* thermal atomic layer deposition of molybdenum on the Mo(110) surface using sequential pulses of Mo(EtCp)2H2 and NH₃, doses: 10 Pa for 2 s then 100 Pa for 10 s, with 5 s purges: a mean-field microkinetic model on rev-vdW-DF2 (worse than guessing on published processes) (remark: this model missed its lab check; the precursor already loosens a ligand as it lands; the model has no sink for the precursor's carbon, so any that stays limits growth; no growth of Mo, with solid MoN favoured; that may be false, as this functional puts deposition too far uphill) net areal density of Mo atoms added per cycle at 100 °C 0.00 atoms/nm², net areal density of Mo atoms added per cycle at 200 °C 0.00 atoms/nm²